Calculated properties

When vacancy-mediated yttrium diffusion in rhodium aluminide (RhAl) in No. 221 (Rh sublattice, paired with V_Rh, rich limits at the elemental references or the onset of spontaneous vacancy formation, other compounds not considered) is calculated with PBEsol on r²SCAN geometries (remark: the same calculation in r2SCAN missed its lab check; may not be converged with the cell's size; an upper bound; diffusion in real samples may be far faster), the activation energy of diffusion with equilibrium vacancies (Rh-rich) is 5.27 eV and the activation energy of diffusion with equilibrium vacancies (Al-rich) is 3.34 eV.
We ran optB86b-vdW on r²SCAN geometries on vacancy-mediated lanthanum diffusion in vanadium aluminium carbide (V₂AlC) in No. 194 (substitutional on the Al site, paired with V_Al) (remark: the same calculation in r2SCAN missed its lab check; may not be converged with the cell's size; diffusion in real samples may be far faster) and found that its activation energy of diffusion with equilibrium vacancies (against bulk Al) is 2.85 eV.
We ran DFT (r2SCAN) on vacancy-mediated cobalt diffusion in AlMo₃ in No. 223 (Mo sublattice, paired with V_Mo, rich limits at the elemental references or the onset of spontaneous vacancy formation, other compounds not considered) (remark: this method missed its lab check; an upper bound; diffusion in real samples may be far faster) and found that its activation energy of diffusion with equilibrium vacancies (Mo-rich) is 6.02 eV and its activation energy of diffusion with equilibrium vacancies (Al-rich) is 5.68 eV.
We ran DFT (r2SCAN) on vacancy-mediated rhenium diffusion in zirconium(IV) carbide (ZrC) in No. 225 (Zr sublattice, paired with V_Zr, rich limits at the elemental references or the onset of spontaneous vacancy formation, other compounds not considered) (remark: this method missed its lab check; a lower path may be missing; diffusion in real samples may be far faster) and found that its activation energy of diffusion with equilibrium vacancies (Zr-rich) is 11.26 eV and its activation energy of diffusion with equilibrium vacancies (C-rich) is 10.11 eV.
We ran DFT (r2SCAN) on Y migration by the vacancy mechanism in TiAl3 in I4/mmm (on Al's site, paired with a vacancy of Al, rich limits set by the pure elements or spontaneous vacancies, ignoring other compounds) (remark: this method missed its lab check; diffusion in real samples may be far faster) and found that its activation energy of diffusion with equilibrium vacancies (Ti-rich) is 3.11 eV and its activation energy of diffusion with equilibrium vacancies (Al-rich) is 3.69 eV.
We ran optB86b-vdW on r²SCAN geometries on vacancy-mediated iron diffusion in AlTi₂N in No. 194 (substitutional on the Al site, paired with V_Al) (remark: the same calculation in r2SCAN missed its lab check; diffusion in real samples may be far faster) and found that its activation energy of diffusion with equilibrium vacancies (against bulk Al) is 3.95 eV.
We ran DFT (r2SCAN) on vacancy-mediated potassium diffusion in copper (Cu) in No. 225 (substitutional on the Cu site, paired with V_Cu) (remark: this method missed its lab check on differences between solutes) and found that its activation energy of diffusion with equilibrium vacancies is 1.24 eV and its activation energy of diffusion at a fixed vacancy concentration is 0.08 eV.
We ran RPBE on r²SCAN geometries on Zn migration by the vacancy mechanism in Zr in P63/mmc (on Zr's site, paired with a vacancy of Zr) (remark: the same calculation in r2SCAN missed its lab check on differences between solutes) and found that its activation energy of diffusion with equilibrium vacancies is 2.78 eV and its activation energy of diffusion at a fixed vacancy concentration is 0.73 eV.
We ran optB86b-vdW on r²SCAN geometries on vacancy-mediated chromium diffusion in titanium carbosilicide (Ti₃SiC₂) in No. 194 (substitutional on the Si site, paired with V_Si) (remark: the same calculation in r2SCAN missed its lab check; diffusion in real samples may be far faster) and found that its activation energy of diffusion with equilibrium vacancies (against bulk Si) is 3.09 eV.
When Rh migration by the vacancy mechanism in WC in P-6m2 (on C's site, paired with a vacancy of C, rich limits set by the pure elements or spontaneous vacancies, ignoring other compounds) is calculated with DFT (r2SCAN) (remark: this method missed its lab check; an upper bound; diffusion in real samples may be far faster), the activation energy of diffusion with equilibrium vacancies (W-rich) is 4.94 eV and the activation energy of diffusion with equilibrium vacancies (C-rich) is 5.40 eV.
We ran RPBE on r²SCAN geometries on Li migration by the vacancy mechanism in RuSi in Pm-3m (on Ru's site, paired with a vacancy of Ru, rich limits set by the pure elements or spontaneous vacancies, ignoring other compounds) (remark: the same calculation in r2SCAN missed its lab check; an upper bound; sensitive to the numerical settings; diffusion in real samples may be far faster) and found that its activation energy of diffusion with equilibrium vacancies (Ru-rich) is 4.46 eV and its activation energy of diffusion with equilibrium vacancies (Si-rich) is 3.99 eV.
When Pt migration by the vacancy mechanism in MoP in P-6m2 (on Mo's site, paired with a vacancy of Mo, rich limits set by the pure elements or spontaneous vacancies, ignoring other compounds) is calculated with PBEsol on r²SCAN geometries (remark: the same calculation in r2SCAN missed its lab check; a structure wasn't relaxed in its final electronic state; a saddle isn't fully relaxed; an upper bound; diffusion in real samples may be far faster), the activation energy of diffusion with equilibrium vacancies (Mo-rich) is 6.08 eV and the activation energy of diffusion with equilibrium vacancies (P-rich) is 4.55 eV.
When Ag migration by the vacancy mechanism in Ru2Al3 in I4/mmm (on Ru's site, paired with a vacancy of Ru, rich limits set by the pure elements or spontaneous vacancies, ignoring other compounds) is calculated with DFT (r2SCAN) (remark: this method missed its lab check; an upper bound; diffusion in real samples may be far faster), the activation energy of diffusion with equilibrium vacancies (Ru-rich) is 5.76 eV and the activation energy of diffusion with equilibrium vacancies (Al-rich) is 3.85 eV.
When vacancy-mediated potassium diffusion in niobium disilicide (NbSi₂) in No. 180 (Si sublattice, paired with V_Si, rich limits at the elemental references or the onset of spontaneous vacancy formation, other compounds not considered) is calculated with PBEsol on r²SCAN geometries (remark: the same calculation in r2SCAN missed its lab check; diffusion in real samples may be far faster), the activation energy of diffusion with equilibrium vacancies (Nb-rich) is 2.08 eV and the activation energy of diffusion with equilibrium vacancies (Si-rich) is 3.07 eV.
When vacancy-mediated osmium diffusion in zirconium boride (ZrB₂) in No. 191 (Zr sublattice, paired with V_Zr, rich limits at the elemental references or the onset of spontaneous vacancy formation, other compounds not considered) is calculated with optB86b-vdW on r²SCAN geometries (remark: the same calculation in r2SCAN missed its lab check; may not be converged with the cell's size; diffusion in real samples may be far faster), the activation energy of diffusion with equilibrium vacancies (Zr-rich) is 9.79 eV and the activation energy of diffusion with equilibrium vacancies (B-rich) is 6.63 eV.
When vacancy-mediated silver diffusion in dipalladium silicide (Pd₂Si) in No. 189 (Pd sublattice, paired with V_Pd, rich limits at the elemental references or the onset of spontaneous vacancy formation, other compounds not considered) is calculated with optB86b-vdW on r²SCAN geometries (remark: the same calculation in r2SCAN missed its lab check; diffusion in real samples may be far faster), the activation energy of diffusion with equilibrium vacancies (Pd-rich) is 2.92 eV and the activation energy of diffusion with equilibrium vacancies (Si-rich) is 1.91 eV.
When vacancy-mediated cadmium diffusion in titanium (Ti) in No. 194 (substitutional on the Ti site, paired with V_Ti) is calculated with RPBE on r²SCAN geometries (remark: the same calculation in r2SCAN missed its lab check on differences between solutes; a structure wasn't relaxed in its final electronic state), the activation energy of diffusion with equilibrium vacancies is 2.60 eV and the activation energy of diffusion at a fixed vacancy concentration is 0.51 eV.
We ran PBEsol on r²SCAN geometries on vacancy-mediated molybdenum diffusion in aluminium (Al) in No. 225 (substitutional on the Al site, paired with V_Al) (remark: the same calculation in r2SCAN missed its lab check on differences between solutes) and found that its activation energy of diffusion with equilibrium vacancies is 2.96 eV and its activation energy of diffusion at a fixed vacancy concentration is 2.27 eV.
When vacancy-mediated iridium diffusion in niobium(III) nitride (NbN) in No. 187 (Nb sublattice, paired with V_Nb, rich limits at the elemental references or the onset of spontaneous vacancy formation, other compounds not considered) is calculated with RPBE on r²SCAN geometries (remark: the same calculation in r2SCAN missed its lab check; diffusion in real samples may be far faster), the activation energy of diffusion with equilibrium vacancies (Nb-rich) is 4.91 eV and the activation energy of diffusion with equilibrium vacancies (N-rich) is 3.00 eV.
We ran PBEsol on r²SCAN geometries on vacancy-mediated palladium diffusion in tantalum disilicide (TaSi₂) in No. 180 (Ta sublattice, paired with V_Ta, rich limits at the elemental references or the onset of spontaneous vacancy formation, other compounds not considered) (remark: the same calculation in r2SCAN missed its lab check; an upper bound; diffusion in real samples may be far faster) and found that its activation energy of diffusion with equilibrium vacancies (Ta-rich) is 8.56 eV and its activation energy of diffusion with equilibrium vacancies (Si-rich) is 6.81 eV.
When vacancy-mediated platinum diffusion in Ti₂CN in No. 141 (ordered alloy, substitutional on the Ti site, paired with a Ti vacancy) is calculated with optB86b-vdW on r²SCAN geometries (remark: the same calculation in r2SCAN missed its lab check; diffusion in real samples may be far faster), the activation energy of diffusion with equilibrium vacancies (against bulk Ti) is 9.10 eV.
We ran PBEsol on r²SCAN geometries on vacancy-mediated rhenium diffusion in iridium(IV) oxide (IrO₂) in No. 136 (Ir sublattice, paired with V_Ir, rich limits at the elemental references or the onset of spontaneous vacancy formation, other compounds not considered) (remark: the same calculation in r2SCAN missed its lab check; a lower path may be missing; diffusion in real samples may be far faster) and found that its activation energy of diffusion with equilibrium vacancies (Ir-rich) is 6.90 eV and its activation energy of diffusion with equilibrium vacancies (O-rich) is 4.25 eV.
We ran RPBE on r²SCAN geometries on vacancy-mediated lithium diffusion in AlOs in No. 221 (Al sublattice, paired with V_Al, rich limits at the elemental references or the onset of spontaneous vacancy formation, other compounds not considered) (remark: the same calculation in r2SCAN missed its lab check; a lower, disordered structure isn't counted; a lower path may be missing; diffusion in real samples may be far faster) and found that its activation energy of diffusion with equilibrium vacancies (Os-rich) is 4.88 eV and its activation energy of diffusion with equilibrium vacancies (Al-rich) is 5.60 eV.
We ran DFT (r2SCAN) on vacancy-mediated antimony diffusion in niobium(IV) carbide (NbC) in No. 225 (C sublattice, paired with V_C, rich limits at the elemental references or the onset of spontaneous vacancy formation, other compounds not considered) (remark: this method missed its lab check; diffusion in real samples may be far faster) and found that its activation energy of diffusion with equilibrium vacancies (Nb-rich) is 3.21 eV and its activation energy of diffusion with equilibrium vacancies (C-rich) is 3.27 eV.